Simulation summary

According to rev-vdW-DF2, an ordered monolayer of the carboxylic acid C12H25NO2 (R-COOH → RCOO* + H*, R = 11-aminoundecyl, H* on a surface anion) on adsorbate-free rutile-type TiO2(110) (molecules packed at 2.61 per nm², 1 to a cell) (remark: sensitive to the slab's thickness) has a number of gauche bonds in the tails of 0 per cell, a mean number of bonds to the surface of 2 per molecule and a mean bond length from the molecule's O to the surface's Ti of 2.08 Å. At the rev-vdW-DF2 level, an ordered monolayer of the carboxylic acid C13H23F3O2 (R-COOH → RCOO* + H*, R = 12,12,12-trifluorododecyl, H* on a surface anion) on adsorbate-free rutile-type SnO2(110) (molecules packed at 3.11 per nm², 2 to a cell) (remark: sensitive to the slab's thickness) shows a number of gauche bonds in the tails of 0 per cell, a mean number of bonds to the surface of 1.5 per molecule and a mean bond length from the molecule's O to the surface's Sn of 2.16 Å. At the rev-vdW-DF2 level, an ordered monolayer of the alkene C14H28 (Ge-H* + R-CH=CH2 → Ge-CH2CH2R*, R = dodecyl) on (111)-oriented germanium passivated with one hydrogen atom on each topmost atom (molecules packed at 4.81 per nm², 2 to a cell) shows a number of gauche bonds in the tails of 0 per cell, a mean number of bonds to the surface of 1 per molecule and a mean bond length from the molecule's C to the surface's Ge of 2.01 Å. According to rev-vdW-DF2, an ordered monolayer of the phosphonic acid C12H27O3P (R-PO(OH)2 → RPO3H* + ½ H2, R = dodecyl) on pristine Ta-terminated θ-TaN (0001) surface (molecules packed at 3.84 per nm², 2 to a cell) (remark: a head's P has sunk onto the metal, so it's no plain phosphonate; a packing with broken molecules is lower, so the layer may not last; a proton has passed between the heads, so the equation gives their average form) has a number of gauche bonds in the tails of 0 per cell, a mean number of bonds to the surface of 3 per molecule and a mean bond length from the molecule's O to the surface's Ta of 2.12 Å. At the rev-vdW-DF2 level, an ordered monolayer of the phosphonic acid C18H39O3P (R-PO(OH)2 → RPO3* + H2, R = octadecyl) on bare (110)-oriented tantalum surface (molecules packed at 4.35 per nm², 1 to a cell) shows a number of gauche bonds in the tails of 0 per cell, a mean number of bonds to the surface of 3 per molecule and a mean bond length from the molecule's O to the surface's Ta of 2.06 Å. According to rev-vdW-DF2, an ordered monolayer of the sulfonic acid C18H38O3S (R-SO3H → RSO3* + ½ H2, R = octadecyl) on bare W(110) (3.54 molecules per nm², 1 per cell) has a number of gauche bonds in the tails of 0 per cell, a mean number of bonds to the surface of 3 per molecule and a mean bond length from the molecule's O to the surface's W of 2.26 Å. At the rev-vdW-DF2 level, an ordered monolayer of the carboxylic acid C12H22O2 (R-COOH → RCOO* + H*, R = undec-10-enyl, H* on a surface anion) on bare monoclinic WO3(001) (1.84 molecules per nm², 1 per cell) (remark: protons moved, so the layer isn't quite the equation's product) shows a number of gauche bonds in the tails of 0 per cell, a mean number of bonds to the surface of 1 per molecule and a bond length from the molecule's O to the surface's W of 2.17 Å. At the rev-vdW-DF2 level, an ordered monolayer of the phosphonic acid C18H39O3P (R-PO(OH)2 → RPO3H* + H*, R = octadecyl, H* on a surface anion) on pristine m-ZrO2(001) (molecules packed at 2.48 per nm², 2 to a cell) (remark: protons moved, so the layer isn't quite the equation's product; includes a rearrangement of the surface) shows a number of gauche bonds in the tails of 0 per cell, a mean number of bonds to the surface of 4.5 per molecule and a mean bond length from the molecule's O to the surface's Zr of 2.30 Å. At the rev-vdW-DF2 level, an ordered monolayer of the silanetriol C4H12O3Si (O-H* + R-Si(OH)3 → O-Si(OH)2R* + H2O, R = butyl) on hydroxylated m-HfO2(-111) with 2.3 μ1-OH and 2.3 bridging OH per nm² (molecules packed at 2.29 per nm², 1 to a cell) (remark: the silanes aren't cross-linked; protons moved, so the layer isn't quite the equation's product; includes a rearrangement of the surface) shows a number of gauche bonds in the tails of 0 per cell, a mean number of bonds to the surface of 2 per molecule, a bond length from the molecule's Si to the surface's O of 1.64 Å and a bond length from the molecule's O to the surface's Hf of 2.15 Å. At the rev-vdW-DF2 level, an ordered monolayer of the sulfonic acid C18H38O3S (R-SO3H → RSO3* + H*, R = octadecyl, H* on a surface anion) on clean wurtzite ZnO(10-10) (molecules packed at 2.98 per nm², 1 to a cell) shows a number of gauche bonds in the tails of 0 per cell, a mean number of bonds to the surface of 2 per molecule and a mean bond length from the molecule's O to the surface's Zn of 2.01 Å. At the rev-vdW-DF2 level, an ordered monolayer of the phosphonic acid C4H11O3P (R-PO(OH)2 → RPO3H* + H*, R = butyl, H* on a surface anion) on unfunctionalized GaN(10-10) (molecules packed at 4.06 per nm², 2 to a cell) (remark: protons moved, so the layer isn't quite the equation's product) shows a number of gauche bonds in the tails of 0 per cell, a mean number of bonds to the surface of 1.5 per molecule and a mean bond length from the molecule's O to the surface's Ga of 1.86 Å. At the rev-vdW-DF2 level, an ordered monolayer of the phosphonic acid C11H26NO3P (R-PO(OH)2 → RPO3H* + H*, R = 11-aminoundecyl, H* on a surface anion) on unfunctionalized AlN(10-10) (molecules packed at 4.32 per nm², 2 to a cell) (remark: protons moved, so the layer isn't quite the equation's product; the molecules pull a cation off the surface, and may etch it) shows a number of gauche bonds in the tails of 0 per cell, a mean number of bonds to the surface of 3 per molecule and a mean bond length from the molecule's O to the surface's Al of 1.83 Å.